- PtGeSeTe (P4/mmm): DFT (PBEsol) volume 20.8 Å³ per atom
- Nb5C2N3 (R-3m), (0001)-plane biaxial strain: +1.2%: DFT (PBEsol) volume 10.9 Å³ per atom
- NiIrRu2 (P2/m), at 10 GPa: PET-OMat-S (machine-learned potential) volume 12.9 Å³ per atom
- NbTaC2 (R-3m), (0001)-plane biaxial strain: -1.5%: DFT (PBE) volume 11.0 Å³ per atom